Simulation summary

Calculations on the 99Ru nuclear gamma resonance (NGR) spectrum of MgRu6P4 (P-6m2, #187) with r2SCAN meta-GGA yield an average isomer shift relative to Ru metal of -0.44 mm/s.